At the DFT (r2SCAN) level, Cs2Hf6O13 in No. 12 shows a bulk modulus of 121 GPa.